Simulation summary

Calculations on CaCd2S3 in P-3m1, no. 164 with HSE06 with spin-orbit coupling yield a difference between the direct and fundamental band gaps (HSE06+SOC) of 0.25 eV and an E_g(HSE06) − E_g(HSE06+SOC) of 0.02 eV.

Calculations on Tl3TaTe4 in I-43m, no. 217 with HSE06 with spin-orbit coupling yield a difference between the direct and fundamental band gaps (HSE06+SOC) of 0.17 eV and an E_g(HSE06) − E_g(HSE06+SOC) of 0.32 eV.

With HSE06 with spin-orbit coupling, we obtain for ScMgGa in F-43m, no. 216 a difference between the direct and fundamental band gaps (HSE06+SOC) of 0.29 eV and an E_g(HSE06) − E_g(HSE06+SOC) of 0.00 eV.

Calculations on 2H-molybdenum ditelluride in P63/mmc, no. 194 with HSE06 with spin-orbit coupling yield a difference between the direct and fundamental band gaps (HSE06+SOC) of 0.12 eV and an E_g(HSE06) − E_g(HSE06+SOC) of 0.04 eV.

Calculations on TlLuMg3S5 in P2/m, no. 10 with HSE06 with spin-orbit coupling yield a difference between the direct and fundamental band gaps (HSE06+SOC) of 0.00 eV and an E_g(HSE06) − E_g(HSE06+SOC) of 0.15 eV.

Calculations on Mg3Br4Cl2 in C2/m, no. 12 with HSE06 with spin-orbit coupling yield a difference between the direct and fundamental band gaps (HSE06+SOC) of 0.00 eV and an E_g(HSE06) − E_g(HSE06+SOC) of 0.11 eV.

With HSE06 with spin-orbit coupling, we obtain for PbBi2S4 in R-3m, no. 166 a difference between the direct and fundamental band gaps (HSE06+SOC) of 0.00 eV and an E_g(HSE06) − E_g(HSE06+SOC) of 0.63 eV.

With HSE06 with spin-orbit coupling, we obtain for CaZn2P2 in P-3m1, no. 164 a difference between the direct and fundamental band gaps (HSE06+SOC) of 0.41 eV and an E_g(HSE06) − E_g(HSE06+SOC) of 0.02 eV.

With HSE06 with spin-orbit coupling, we obtain for Bi2MgTe4 in R-3m, no. 166 a difference between the direct and fundamental band gaps (HSE06+SOC) of 0.00 eV and an E_g(HSE06) − E_g(HSE06+SOC) of 1.06 eV.

With HSE06 with spin-orbit coupling, we obtain for BeTe in F-43m a difference between the direct and fundamental band gaps (HSE06+SOC) of 1.76 eV and an E_g(HSE06) − E_g(HSE06+SOC) of 0.31 eV.

Calculations on TlSe-type thallium indium disulfide with HSE06 with spin-orbit coupling yield a difference between the direct and fundamental band gaps (HSE06+SOC) of 0.00 eV and an E_g(HSE06) − E_g(HSE06+SOC) of 0.22 eV.

With HSE06 with spin-orbit coupling, we obtain for Ti3Pt4Sb4 in I-42m a difference between the direct and fundamental band gaps (HSE06+SOC) of 0.23 eV and an E_g(HSE06) − E_g(HSE06+SOC) of 0.05 eV.

Calculations on Rb2PdI4 in P4/mmm, no. 123 with HSE06 with spin-orbit coupling yield a difference between the direct and fundamental band gaps (HSE06+SOC) of 0.29 eV and an E_g(HSE06) − E_g(HSE06+SOC) of 0.06 eV.

Calculations on K2NiSb2 in Cmcm with HSE06 with spin-orbit coupling yield a difference between the direct and fundamental band gaps (HSE06+SOC) of 0.11 eV and an E_g(HSE06) − E_g(HSE06+SOC) of 0.00 eV.

Calculations on cubic K2SnI6 with HSE06 with spin-orbit coupling yield a difference between the direct and fundamental band gaps (HSE06+SOC) of 0.00 eV and an E_g(HSE06) − E_g(HSE06+SOC) of 0.13 eV.

Calculations on Tl3TaS4 in I-43m with HSE06 with spin-orbit coupling yield a difference between the direct and fundamental band gaps (HSE06+SOC) of 0.26 eV and an E_g(HSE06) − E_g(HSE06+SOC) of 0.55 eV.

Calculations on Cs2AuSb in Cmcm, no. 63 with HSE06 with spin-orbit coupling yield a difference between the direct and fundamental band gaps (HSE06+SOC) of 0.12 eV and an E_g(HSE06) − E_g(HSE06+SOC) of 0.03 eV.

With HSE06 with spin-orbit coupling, we obtain for Lu6O7S2 in P-3m1 a difference between the direct and fundamental band gaps (HSE06+SOC) of 0.00 eV and an E_g(HSE06) − E_g(HSE06+SOC) of 0.07 eV.

Calculations on ordered Sn0.5Ge0.5Te in R3m, no. 160 with HSE06 with spin-orbit coupling yield a difference between the direct and fundamental band gaps (HSE06+SOC) of 0.24 eV and an E_g(HSE06) − E_g(HSE06+SOC) of 0.17 eV.

Calculations on Rb2CuAuBr6 in I4/mmm with HSE06 with spin-orbit coupling yield a difference between the direct and fundamental band gaps (HSE06+SOC) of 0.07 eV and an E_g(HSE06) − E_g(HSE06+SOC) of -0.03 eV.

Calculations on palladium chloride in C2/m, no. 12 with HSE06 with spin-orbit coupling yield a difference between the direct and fundamental band gaps (HSE06+SOC) of 0.54 eV and an E_g(HSE06) − E_g(HSE06+SOC) of 0.01 eV.

Calculations on KPbSb in P63mc with HSE06 with spin-orbit coupling yield a difference between the direct and fundamental band gaps (HSE06+SOC) of 0.03 eV and an E_g(HSE06) − E_g(HSE06+SOC) of 0.38 eV.

Calculations on rhombohedral lanthanum tungsten nitride with HSE06 with spin-orbit coupling yield a difference between the direct and fundamental band gaps (HSE06+SOC) of 0.25 eV and an E_g(HSE06) − E_g(HSE06+SOC) of 0.11 eV.

Calculations on ordered Hf2Ta0.5Nb1.5O9 in P1, no. 1 with HSE06 with spin-orbit coupling yield a difference between the direct and fundamental band gaps (HSE06+SOC) of 0.05 eV and an E_g(HSE06) − E_g(HSE06+SOC) of 0.01 eV.